DFT results

Formula	Symmetry	System	Functional	Remark	Result
MoI_ads → Mo_ads + I_ads on the (111) surface of molybdenum	-	-	rev-vdW-DF2	this method puts whole depositions too far uphill	ΔE_r (each adsorbed species calculated separately) -0.11 eV
YAu2Si2	I4/mmm	-	PBEsol + Boltzmann transport	the same calculation in r2SCAN missed its lab check	λ_a at 295 K, electron mean free path from (ρλ)_a/ρ_ph,a 10.2 nm; c-axis electron mean free path at 295 K, ρλ/ρ_ph 9.53 nm; a-axis electron mean free path at 295 K (current-weighted average) 10.8 nm; c-axis electron mean free path at 295 K (current-weighted average) 9.98 nm
diamond-cubic germanium	Fd-3m	tin on a lattice site, uncharged defects, concentration 1×10^20 cm^-3	HSE06 (partly with r²SCAN force constants) + T-matrix and Boltzmann transport	the same calculation in r2SCAN missed its lab check	lattice thermal conductivity κ_L at room temperature in the mass-only approximation for defect scattering 58.4 W/(m·K); phonon thermal conductivity at room temperature with defect-induced force-constant changes but no mass difference 62.0 W/(m·K)
gaseous IrS2	-	name: iridium disulfide	r²SCAN-D4//ωB97X-D3(BJ)	not checked against measurements; a ground state's spin is unsure	IP_ad (cation rearranges during geometry optimization) 9.21 eV
ZrB2 (zirconium diboride)	P6/mmm	H_i diffusion	r2SCAN	not checked against measurements	E_m (3D diffusion, without ZPE) 1.13 eV; ZPE-corrected migration barrier for 3D diffusion 1.08 eV
amorphous 2:2:1 indium-gallium-zinc oxide	-	O atom (bonded to 3 Ga; 2.38 Å from the defect) at interstitial H (charge -1; as H on metal; nearest metals Ga at 1.7 Å, Zn at 1.8 Å, Zn at 2.7 Å, Ga at 3.0 Å and Ga at 3.1 Å)	r2SCAN	such values missed their lab check; a learned potential made the glass; usually not the lowest form at this charge	oxygen-17 quadrupolar coupling C_Q 4.60 MHz; asymmetry parameter η of the electric field gradient tensor 0.11
LiNbO3	R3c	LiNbO3-type structure, in biaxial tension in (0001), equal strains in the plane, free along its normal	r2SCAN	-	mean in-plane Cauchy stress at a biaxial strain of 0.8% 1.76 GPa; mean in-plane Cauchy stress at a biaxial strain of 2% 4.06 GPa; mean in-plane Cauchy stress at a biaxial strain of 4% 7.34 GPa
amorphous SiO2 with 4.1 OH per nm²	-	reaction O-H* + AlEt3 → O-AlEt2* + C2H6 (AlEt3 = triethylaluminium), 1.45 nm² cell	ωB97M-V//r²SCAN+rVV10	not checked against measurements; one patch of a glass that a learned potential made; the slab has a lower form	E(adsorbed products) − E(separated reactants) -2.92 eV; reaction energy from the separated reactants to the separated products -2.67 eV; by-product desorption energy 0.26 eV
F⁻ + MoF4 dissociation channel of isolated MoF5⁻	-	-	ωB97M-V//ωB97X-D3(BJ)	not checked against measurements	ΔE_diss(0 K) 3.96 eV
gas-phase dissociative ionization e⁻ + nPrCOOH → nPr⁺ (rearranged) + HOCO + 2 e⁻	-	parent molecule: butyric acid	B2GP-PLYP-D3(BJ)//ωB97X-D3(BJ)	this method's mean absolute error is over its lab check's limit	0 K thermochemical limit for the reaction 11.11 eV
diamond cubic silicon	Fd-3m	cadmium on a lattice site, charge 0, spin 1, about C3v symmetry, nucleus: Si with 3 Si at 2.33 Å and 1 Cd at 2.47 Å, 4.18 Å from the atom with the most spin	HSE06	the ground state is unsure; rough, as it's sensitive to the k-mesh; the isotropic part lacks core polarization	smallest-magnitude principal value of the ²⁹Si hyperfine tensor 10.3 MHz; intermediate-magnitude principal value of the ²⁹Si hyperfine tensor 10.3 MHz; largest-magnitude principal component of A(²⁹Si) 12.8 MHz
O interstitial in 2:3:1 (In:Ga:Zn) amorphous In-Ga-Zn oxide	-	at a site where it rests at charge 0 as a peroxide ion, with O bonded to Ga at 1.95 Å, In at 2.11 Å, and O bonded to Ga at 2.09 Å, In at 2.17 Å, In at 2.27 Å	HISS	a learned potential made the glass; not checked against measurements, and a related check on crystals missed; a single hole may be bound too weakly; one site in one model; a lower form of another sort isn't counted	(-/0) defect level below the bottom of the conduction band 0.79 eV; (2-/-) defect level below the bottom of the conduction band 2.41 eV; (-/0) defect level above the top of the valence band 2.91 eV; (2-/-) defect level above the top of the valence band 1.29 eV
antipolar Pbca phase of Hf0.5Zr0.5O2 with Y substituted on 6.25% of the cation sites and 1.56% of the O sites vacant for charge compensation	-	polar-phase (001) in-plane lattice, ε_∥ = +2%, this phase in its lowest-energy epitaxial orientation, single quasirandom Hf15Zr15Y2O63 supercell	r²SCAN+rVV10	-	effective coordination number around O 3.4; mean bond length around O 2.154 Å
gaseous PbH	-	name: lead monohydride	ωB97M-V//ωB97X-D3(BJ)	-	energy change of the cation on relaxation from the neutral geometry 0.00 eV; ΔE_relax (anion, neutral geometry → anion geometry) -0.01 eV
Pca2₁ HfO2 with 9.38% Sr on cation sites, compensated by vacancies on 4.69% of O sites	-	zero stress, single Hf29Sr3O61 SQS, single domain, axis 1 ∥ long axis, axis 3 ∥ P (fluorite reference)	r2SCAN	not checked against measurements; the polar phase is strongly distorted	elastic stiffness coefficient c11 (Voigt notation) 293 GPa; elastic stiffness coefficient c22 (Voigt notation) 356 GPa; elastic stiffness coefficient c33 (Voigt notation) 326 GPa; elastic stiffness coefficient c23 (Voigt notation) 121 GPa; elastic stiffness coefficient c13 (Voigt notation) 78 GPa; elastic stiffness coefficient c12 (Voigt notation) 120 GPa
LiIr3	Imm2	r²SCAN geometry, a < c < b setting	LAK	-	mean Fermi velocity v_F 6.16 ×10⁵ m/s
the third transition state in the aqueous cleavage of the Si-N bond of SiF3-NH2 (a cluster model of silicon nitride) by F⁻	-	3 further explicit waters, etchant at 1 mol/L, associative path; at this point: 2 H transfers	B3LYP-D4/C-PCM	-	Si–N_LG distance (LG: leaving group) 1.841 Å; imaginary-mode frequency ν_i (magnitude) 828 cm⁻¹
atomic O on the Al/Ir-terminated IrAl(110) surface	-	the most weakly bound atom of an adsorbed layer of 9.8 O atoms/nm² (5 per cell), with the others left on the surface, most stable site	rev-vdW-DF2	-	perpendicular height of oxygen measured from the outermost atoms of the clean surface 1.06 Å; closest oxygen–aluminum contact distance 1.80 Å; nearest-neighbor O–O distance between this atom and the rest of the layer 2.91 Å; Bader charge on O -1.35 e
ordered Hf0.5Zr0.5O2	Pc	titanium atom occupying a hafnium lattice site, polar orthorhombic phase, Hf and Zr in alternate (001) planes, charge -2, spin 1, about C1 symmetry, nucleus: O with 2 Zr at 2.11 to 2.18 Å, 1 Hf at 2.18 Å and 1 Ti at 2.19 Å, 2.19 Å from the atom with the most spin	HSE06	-	local p-channel spin population (PAW-sphere projection) 0.001 electrons
zinc-blende indium arsenide	F-43m	interstitial copper atom, charge state +1, free-carrier scattering neglected, defect concentration 1 × 10²⁰ cm⁻³	HSE06 (partly with r²SCAN force constants) + T-matrix and Boltzmann transport	the same calculation in r2SCAN missed its lab check on dopants that give free carriers; the defect's scattering is probably a little low; rough, as an atom is too loosely held to be harmonic	k_L (T = 200 K) 23.6 W/(m·K); k_L (T = 400 K) 13.1 W/(m·K); k_L (T = 600 K) 8.87 W/(m·K)
amorphous Si3N4 with 4.3 NH2 and 4.3 NH per nm²	-	MoO2Cl2 adsorbed on a full inhibitor layer of trichloro(propyl)silane (bound by Si(nPr)Cl3 + H* → SiC3H7Cl2* + HCl; 2.6 per nm²), less one molecule per cell,, 1.16 nm² cell, gas at 10 Pa	transition-state theory on rev-vdW-DF2//r²SCAN+rVV10	not checked against measurements; one patch of a glass that a learned potential made; the slab has a lower form; with estimated vibrations	log10 of the equilibrium site occupancy (fraction of sites) by the intact molecule at 400 °C, neglecting reactions -9.8
W (tungsten)	Im-3m	Te_W at the unstable stacking fault along the 1/2[11-1] slip path on (112)	PBEsol on r²SCAN geometries	not checked against measurements	segregation energy at the site closest to the fault plane (negative = bound) -1.567 eV
splitting of MoO2(OH)-OMoO2OH (model cluster for MoO3) at its Mo–O bond by aqueous HF with two etchant molecules taking part	-	explicit solvation by 3 extra waters, 1 molar etchant in preassociated form, bond from metal to entering group formed first	ωB97M-V/SMD//B3LYP-D4	this method missed its lab check; includes the metal's uptake of water; the metal may hold too few waters; forms with a further bridge, which can be much lower, were left out	electronic energy of the third intermediate relative to the separated reactants (with the bond whole and a new group other than water on the metal) -93.3 kJ/mol; electronic energy change from the isolated reactants to the fourth TS (cleavage of the molybdenum–oxygen bond) -73.5 kJ mol⁻¹; electronic energy change from the isolated reactants to the product complex -75.5 kJ mol⁻¹
alpha-aluminium fluoride	-	oxygen atom occupying a fluorine lattice site	G₀W₀@r²SCAN + r²SCAN relaxation energies	the host's gap may be too narrow; not converged with the cell's size; not checked against measurements	(-/0) defect level above the top of the valence band 7.35 eV
atomic P adsorbed on Ru/Si-terminated CsCl-type RuSi(110)	-	-	rev-vdW-DF2	this method missed its lab check	formation energy relative to PH3(g) and H2(g) -0.83 eV
charge-compensated Ga-doped tetragonal Hf0.5Zr0.5O2 (P42/nmc) with Ga on 6.25% of cation sites and vacancies on 1.56% of O sites	-	fully relaxed, single Hf15Zr15Ga2O63 SQS	PBEsol	the same calculation in r2SCAN+rVV10 missed its lab check; linear only in small fields	tr(ε^S)/3 (static, relative) 54.4; smallest principal component of the clamped static dielectric tensor 20.0; middle principal static relative permittivity at fixed strain 62.5; largest principal static ε_r at constant strain 80.7
layered hexagonal (held flat) GaN with Zn on 33.3% of the cation sites and Nb on 16.7% of the cation sites	-	stress-free, one quasi-random Ga24Zn16Nb8N48 cell	r2SCAN	not checked against measurements	ΔE relative to wurtzite 220.4 meV per formula unit
wurtzite beryllium oxide	-	arsenic atom occupying an oxygen lattice site, direction-averaged, defect charge -1, carrier-phonon scattering not included	HSE06 (partly with r²SCAN force constants) + T-matrix and Boltzmann transport	the same calculation in r2SCAN missed its lab check on dopants that give free carriers; the defect's scattering is probably a little low; the change in the bonds probably reaches beyond the atoms calculated	phonon thermal conductivity at room temperature and a defect density of 1 × 10¹⁷ cm⁻³ 381 W/(m·K); lattice thermal conductivity at room temperature for a defect concentration of 1 × 10¹⁸ cm⁻³ 372 W/(m·K); lattice thermal conductivity at room temperature for a defect concentration of 1 × 10¹⁹ cm⁻³ 309 W/(m·K); phonon thermal conductivity at room temperature and a defect density of 1 × 10²⁰ cm⁻³ 140 W/(m·K); lattice thermal conductivity κ_L (300 K, 1e21 defects/cm³) 38.0 W/(m·K)
SiF2 adsorbed on Co/Si-terminated CoSi(100)	-	-	r²SCAN+rVV10//rev-vdW-DF2	the same calculation in rev-vdW-DF2 missed its lab check on binding energies; the slab's lower magnetic state isn't used	harmonic free energy of adsorption at 10 Pa and 200 °C -1.30 eV; harmonic free energy of adsorption at 10 Pa and 300 °C -1.06 eV; harmonic free energy of adsorption at 10 Pa and 400 °C -0.82 eV
a-SiCN:H (21 at.% H, Si46N32C26H28)	-	one Xe atom, at the bottleneck in one periodic cell, closest contact 2.54 Å between Xe of the gas and H of the glass, opening centred 2.21 Å from the nearest atom of the undisturbed structure	PBE0-D3(BJ) on r²SCAN+rVV10 geometries	not checked against measurements; the glass is a bond-switching model; bonds of the glass change; the gas only turns or shifts at the saddle	energy barrier for permeation from the gas phase to the highest saddle point on the most favourable path through the glass 4.20 eV
wurtzite ZnO	P63mc	C on O's site, charge +1, spin 3/2, about C3v symmetry, nucleus: O with 4 Zn at 1.94 to 1.99 Å, 3.22 Å from the atom with the most spin, mean of 3 alike	r²SCAN on HSE06 geometries	this charge is never the stable one	¹⁷O nuclear quadrupole coupling e²Qq/h -0.51 MHz; spin density integrated over the atom's Voronoi cell 0.048 electrons
amorphous In-Zn-O with In:Zn = 1:2	-	Zn atom (bonded to 3 O at 1.90 to 1.92 Å), no defects, quench #2	r2SCAN	such values missed their lab check; a learned potential made the glass	⁶⁷Zn quadrupole coupling constant (C_Q) 53.0 MHz; asymmetry parameter η of the electric field gradient tensor 0.16